1. cobalt(II,III) sulfide (No. 227): r²SCAN+rVV10 binding energy per atom relative to free atoms 4.46 eV atom⁻¹
2. hexagonal phosphorus(V) oxide (No. 161): r²SCAN binding energy per atom relative to free atoms 5.07 eV atom⁻¹; vs measured: cohesive energy = 4.9512 eV per atom (hexagonal, 0 K)
3. RbCuZrS$_3$ (No. 63): r²SCAN+rVV10 binding energy per atom relative to free atoms 4.87 eV atom⁻¹
4. tantalum metal (No. 229): r²SCAN binding energy per atom relative to free atoms 7.90 eV atom⁻¹; vs measured: cohesive energy = 8.1 eV per atom (0 K)
5. KAg11V4O16 (Pbca): r²SCAN binding energy per atom relative to free atoms 4.38 eV atom⁻¹
6. skutterudite cobalt triphosphide, geometry: r2SCAN: RPA binding energy per atom relative to free atoms 4.04 eV atom⁻¹
7. bismuth oxyselenide (No. 139): r²SCAN binding energy per atom relative to free atoms 3.60 eV atom⁻¹
8. B11 ZrAg (P4/nmm), on the r2SCAN structure: RPA binding energy per atom relative to free atoms 4.46 eV atom⁻¹
9. La2Zr2O7 (Fd-3m): r²SCAN binding energy per atom relative to free atoms 7.36 eV atom⁻¹
10. Bi$_4$GeTe$_7$ (No. 164): r²SCAN binding energy per atom relative to free atoms 2.63 eV atom⁻¹
11. ytterbium dialuminide (No. 227): r²SCAN+rVV10 binding energy per atom relative to free atoms 3.75 eV atom⁻¹
12. lithium trihydrogen selenite (No. 7): r²SCAN+rVV10 binding energy per atom relative to free atoms 3.73 eV atom⁻¹
13. LaCoGe$_3$ (No. 107): r²SCAN binding energy per atom relative to free atoms 4.63 eV atom⁻¹
14. Pt$_2$Al$_3$ (No. 164), geometry: r2SCAN: RPA binding energy per atom relative to free atoms 5.21 eV atom⁻¹
15. orthorhombic lead dichloride: r²SCAN binding energy per atom relative to free atoms 3.18 eV atom⁻¹; vs measured: cohesive energy = 797.8 kJ/mol, or 2.756 eV per atom (298.15 K, atomisation enthalpy at 298 K)
16. Magnéli phase V$_5$O$_9$ (No. 2): r²SCAN binding energy per atom relative to free atoms 6.15 eV atom⁻¹